Calculated properties

Li₅InS₄ (space group Pmmn) / perturbation theory (r2SCAN) / ion-clamped dielectric constant passed to AMSET 3.9